DFT results

Task: estimate the rev-vdW-DF2 result for SiH3CH3 on the Co/Si-terminated (100) surface of CoSi at an initial CH2CHCH2 coverage of 3.4 nm⁻² (1.17 nm² of surface per periodic cell) (remark: this method missed its lab check on clean surfaces; the layer rearranges into a higher form than its reference, and a lower one may exist).
Answer: chemisorption or physisorption energy (negative if bound) -0.70 eV

Task: estimate the optB88-vdW//rev-vdW-DF2 result for H2O* on dmpd-precovered Ru(10-15) (1.2 dmpd/nm²) (1.69 nm² cell, dmpd: 2,4-dimethylpentadienyl) (remark: the same calculation in rev-vdW-DF2 missed its lab check on clean surfaces).
Answer: chemisorption or physisorption energy (negative if bound) -0.81 eV

Task: estimate the r²SCAN+rVV10 result for GaMe3 adsorbed on GaN(0001), with H on three in four of the top Ga atoms (associative (non-dissociative) adsorption at 0.95 nm⁻²) (remark: not checked against measurements; the slab has an unscreened polarization field; at best metastable, as a reacted form is lower in r2SCAN+rVV10; a bond of the surface opens).
Answer: E_slab+ads − E_slab − E_ads,free -1.24 eV

Task: estimate the r²SCAN+rVV10 result for Ta(NMe2)5 adsorbed on aminated monoclinic HfO2(001), with 3.8 bridging NH2 and 3.8 bridging OH per nm² (associative (non-dissociative) adsorption at 0.95 nm⁻²) (remark: not checked against measurements; the surface is metastable, as it has a lower form).
Answer: E_slab+ads − E_slab − E_ads,free -1.13 eV

Q: What does RPBE//rev-vdW-DF2 give for IrF6 adsorbed on B-precovered Ir(111) with 21.3 B atoms per nm² (1.03 nm² of surface per periodic cell) (remark: the same calculation in rev-vdW-DF2 missed its lab check on clean surfaces; the surface itself rearranges; an adsorbed state may be short-lived; the search may have missed a lower arrangement of the layer)?
A: The chemisorption or physisorption energy (negative if bound) is -3.81 eV and the shift in adsorption energy vs. the clean surface (positive if weaker) is -2.60 eV.

Q: What does optB88-vdW//rev-vdW-DF2 give for Al(N(CH3)2)2(iPr-amd) adsorbed on Al-terminated Ni2Al3(10-11) (iPr-amd: N,N'-diisopropylacetamidinate) (remark: the same calculation in rev-vdW-DF2 missed its lab check)?
A: The chemisorption or physisorption energy (negative if bound) is -2.61 eV and the formation energy relative to Al(s), CH4(g), NH3(g) and H2(g) is 5.72 eV.

Q: What does rev-vdW-DF2 give for SiH3Cl adsorbed on Si-terminated MnP-type RhSi(011) (axes b < a < c) precovered with 4.4 PF3 per nm² (1.58 nm² of surface per periodic cell) (remark: this method missed its lab check on clean surfaces; an adsorbed state may be short-lived)?
A: The chemisorption or physisorption energy (negative if bound) is -0.28 eV.

Q: What does r²SCAN+rVV10 give for SiMe3(NMe2) adsorbed on GaAs(100)-(2×2), ending in As dimers with one H each (associative (non-dissociative) adsorption at 0.78 nm⁻²) (remark: not checked against measurements; at best metastable, as a reacted form is lower in r2SCAN+rVV10)?
A: The E_slab+ads − E_slab − E_ads,free is -0.64 eV.